Calculated properties

When PdCo2RhO6 [R3, #146] (R3 ordering, 75% unlike pairs) is calculated with r²SCAN (remark: doubtful: the run may have ended in a false, metastable or unconverged electronic or spin state), the total magnetic moment per atom is 0.2 μB/atom.

When RbCuMnTe2 [I-4m2, #119] (uniaxial [001] strain of +1.2%) is calculated with mBJ, the total magnetic moment per atom is 1.0 μB/atom.

We ran PBEsol on GdScSi [I4/mmm, #139] (+4.5% biaxial strain in (001), no Poisson relaxation) and found that its total magnetic moment per atom is 2.6 μB/atom.

We ran LDA on Heusler TiCo2Sn [Fm-3m, #225] and found that its total magnetic moment per atom is 0.4 μB/atom. Experimentally, it has a saturation moment per atom of 0.5 μB (low temperature compared to Tc, SQUID magnetometry).